formula, symmetry, case, theory, remark, result
hydrogen-terminated silicon (110) with one Si-H bond per top-layer atom, -, "etch step (*Si)(*SiH)SiBr2 → the surface without it + SiBr2(g) (SiBr2 leaving; once the site has reacted with 1 HBr), 1.25 nm² surface cell", r²SCAN+rVV10, -, "zero-point vibrational energy correction to the reaction energy, products at infinite separation -0.06 eV"
amorphous gallium-zinc oxide (5:1 Ga:Zn), -, "Ga atom (bonded to 5 O; to 4 O without the defect; 2.45 Å from the defect) at interstitial H (charge -1; as a hydroxyl; nearest metals Ga at 2.4 Å, Ga at 2.5 Å, Ga at 2.9 Å, Ga at 3.0 Å and Ga at 3.2 Å)", r2SCAN meta-GGA, such values missed their lab check; a learned potential made the glass; metals trap two of the electrons; includes a lasting rearrangement of the glass, ⁷¹Ga quadrupole coupling C_Q (eQV_zz/h) -7.1 MHz; EFG asymmetry parameter η 0.66
reaction Al(dmap)I* → AlI* + dmap* on Al-terminated Ni2Al3(10-11), -, dmap: 1-dimethylamino-2-propoxide, optB88-vdW//rev-vdW-DF2, the same calculation in rev-vdW-DF2 missed its lab check; DFT didn't follow the whole path, "forward barrier Ea,fwd, referenced to the adsorbed reactant 0.91 eV"
amorphous indium gallium zinc oxide with an atomic ratio of In:Ga:Zn = 2:1:3, -, "O atom (bonded to 1 In, 1 Ga and 2 Zn at 1.85 to 2.33 Å), pristine, quenched model 4", r2SCAN meta-GGA, such values missed their lab check; a learned potential made the glass, ¹⁷O quadrupolar coupling constant C_Q 2.21 MHz; EFG asymmetry parameter η 0.79
amorphous Ga-Zn oxide (Ga:Zn = 2:1), -, "O atom (bonded to 3 Ga; 2.95 Å from the defect) at interstitial H (charge +1; as a hydroxyl; nearest metals Zn at 2.3 Å, Ga at 2.4 Å, Ga at 2.9 Å, Zn at 3.0 Å and Ga at 3.1 Å)", HSE06 on r²SCAN geometries, such values missed their lab check; a learned potential made the glass; includes a lasting rearrangement of the glass, ¹⁷O quadrupolar coupling constant C_Q 6.31 MHz
bare α-Al2O3(1-102), -, "ordered monolayer of the phosphonic acid C4H11O3P (R-PO(OH)2 → RPO3H* + H*, R = butyl, H* on a surface anion), 4.11 molecules per nm², 1 per cell", BEEF-vdW on rev-vdW-DF2 geometries, not checked against measurements, reaction energy per molecule relative to the uncoated surface and gas-phase molecules (negative = favorable) -3.66 eV
monoclinic hafnium(IV) oxide, P21/c, "pair made of a silicon atom occupying a hafnium lattice site and a hydrogen interstitial, net spin moment: 1 μB for charge 0, 0 μB for charge -1", HISS, "one charge is never the lowest (negative U); one vibration describes it poorly; such barriers missed their lab check, and real ones can be far lower", "height of the crossing point above the initial-state minimum in the configuration coordinate diagram, electron capture at q = 0 0.18 eV; Marcus electron-capture barrier, q = 0 0.07 eV"
"hydroxylated monoclinic ZrO2(-111), with 4.5 bridging OH per nm²", -, "N atom (bonded to 2 H and C, and to Zr of the surface; donating an H bond to O) of intact adsorbed (3-aminopropyl)triethoxysilane, coverage 0.75 per nm²", PBEsol ΔSCF on r²SCAN+rVV10 geometries, "its lab check passed, but had no case like this; a bond of the surface opens", "N 1s core ionization energy (relative to the vacuum level of the surface with no adsorbate, calibrated using one experimental peak) 404.04 eV"
amorphous Al2SiO5, -, "reaction Al-O + HBr → Al-Br + H-O of one molecule with one Al-O bond, at one 1.81 Å bond picked as typical, with the attacked Al bonded to 4 O, and the leaving O to 3 Al at angles of 110° and 115° to the bond", PBE0-D3(BJ) on r²SCAN+rVV10 geometries, a learned potential made the glass, calculated supercell bandgap at the Γ point prior to insertion of the molecule 6.62 eV; calculated Γ–Γ gap of the periodic cell at the reactant-complex geometry 5.96 eV
"W_6/SiO2(101) (α-cristobalite, 2.4 OSiMe3 nm⁻², 2.4 OH nm⁻²)", -, "most stable cluster geometry obtained, surface reaction not included", r²SCAN+rVV10, this method missed its lab check; may include a change of the surface itself; an atom lies within the surface; rests on an intact structure that is metastable against reacting with the surface, "E_form per atom (vs. bulk metal) 3.70 eV; per-atom atomisation energy of the adsorbed cluster into gas-phase atoms, leaving the clean slab 4.65 eV; splitting energy into 4-atom + 2-atom adsorbed clusters 7.18 eV; splitting energy into 3-atom + 3-atom adsorbed clusters 7.87 eV"
clean Cu(100) surface, -, "Zr atom (bonded to 4 Cl, and to 5 Cu of the surface) of intact adsorbed ZrCl4, 0.99 nm⁻² coverage", RPBE ΔSCF on r²SCAN+rVV10 geometries, "its lab check passed, but had no case like this; its calibration, in a metal, may not carry over; less sure for a transition metal in a compound", BE(Zr 3d5/2) relative to the Fermi edge with single-line experimental calibration 180.41 eV
gaseous NbF5(SMe2)⁻, -, "doublet, anion of: (dimethyl sulfide)pentafluoroniobium", ωB97X-D3(BJ), -, maximum Hirshfeld spin population on a single F atom 0.06; Hirshfeld spin population on the dimethyl sulfide ligand 0.03